According to DFT (r2SCAN), a Ba dopant on a Zr site in ordered Hf₀.₅Zr₀.₅O₂ (Cmmm) (remark: this charge state isn't settled) has a shortest Ba–O separation, defect charge +2 of 2.38 angstrom, a Ba off-site displacement, q = +2 of 0.80 angstrom, a shortest Ba–O separation, defect charge -1 of 2.40 angstrom, a Ba off-site displacement, q = -1 of 0.52 angstrom, a shortest Ba–O separation, defect charge -2 of 2.41 angstrom and a Ba off-site displacement, q = -2 of 0.35 angstrom.